First-principles data

Task: estimate the GGA-PBEsol result for HfZr$_{2}$TiN$_{2}$ (space group No. 38) (remark: without LO-TO splitting).
Answer: highest phonon wavenumber at q = 0 (without LO–TO splitting) 573 cm-1

Q: What does DFT-LDA give for the (11$\bar{2}$0) Si$_{3}$Ge$_{2}$Sn surface (space group No. 156) (6.0 Å film with H-terminated surfaces) (remark: doubtful: it includes the strain energy of another functional's geometry)?
A: The surface energy γ relative to the bulk crystal and gas-phase H$_{2}$ is 0.033 J m⁻².

Task: estimate the GGA-PBE result for the (110) NiCoAl surface (space group No. 216) (d$_{slab}$ = 5.8 Å).
Answer: work function φ 4.62 eV

Q: What does GGA-PBE give for SnGe$_{2}$SiO$_{8}$ (space group No. 3)?
A: The electron effective mass m* is 0.20 mₑ.

Task: estimate the GGA-PBE result for a (110) surface slab of InP (thickness ≈ 12 Å, N substituted for the outermost P).
Answer: IP 4.54 eV

Task: estimate the SevenNet-0 (machine-learned potential) result for Bi$_{3}$YLu$_{2}$O$_{9}$ (space group No. 157).
Answer: Debye temperature derived from elastic moduli 203.4 K

Q: What does r2SCAN+D4 give for BiSbAs2O8 (space group Pm)?
A: The formation energy is -1.43 eV per atom.

Q: What does GGA-PBEsol give for YCuZn$_{2}$ (space group No. 225)?
A: The density of states within about 0.4 eV of the Fermi energy is 0.364 states/eV per atom and the max. Γ phonon freq. (computed cell) is 222.8 cm-1.

Task: estimate the rVV10 result for the (11$\bar{2}$0) MgS$_{2}$ surface (space group No. 166) (d$_{slab}$ = 7.9 Å).
Answer: IP 5.34 eV

Q: What does GGA-PBE give for the (010) Cs$_{4}$RbF$_{5}$ surface (space group No. 12) (d$_{slab}$ = 4.3 Å)?
A: The mean NN distance is 2.713 angstrom, the vertical distance between the film's topmost and bottommost nuclei is 2.201 angstrom and the closest atom–atom distance is 2.632 angstrom.

Task: estimate the GGA-PBEsol result for the (10-10) surface of wurtzite SnC (space group P63mc) (6.1 Å film, hydrogen-capped).
Answer: centre-to-centre vertical distance between the film's highest and lowest atoms other than hydrogen 4.086 angstrom and closest contact distance among atoms other than hydrogen 2.157 angstrom

Q: What does GGA-PBE give for substitutional Li on the Cu site in BaYCu$_{2}$O$_{5}$ (space group No. 123) (substitution level 1/8)?
A: The unit-cell edge length a is 3.886 angstrom, the lattice parameter c is 7.565 angstrom, the doped-site bond distance d$_{avg}$, averaged over the 5 nearest neighbours is 2.047 angstrom and the atomic volume change ΔΩ/Ω$_{0}$ is -0.276 %.

Q: What does GGA-PBE give for CuAl$_{4}$ (space group No. 87)?
A: The density of states within about 0.2 eV of the Fermi energy is 0.355 states/eV per atom.

Q: What does GFN1-xTB (tight binding) give for AlGaAs$_{2}$ (space group No. 156)?
A: The mean atomic volume is 22.8 Å³/atom.

Q: What does PW91 give for the (001) rutile VO$_{2}$ surface (space group No. 136) (d$_{slab}$ = 8.2 Å)?
A: The work function φ is 4.66 eV.
Experimentally, VO2 (P21/c) has a work function of 4.81 eV.

Q: What does GGA-PBEsol give for Co (space group No. 227)?
A: The unit-cell edge length a is 6.403 angstrom, the mass per unit volume is 8.947 g/cm³, the mean NN distance is 2.394 angstrom and the closest atom–atom distance is 2.264 angstrom.
Experiment gives Co (P63/mmc) a density of 8.83 g/cm³ (288 to 293 K).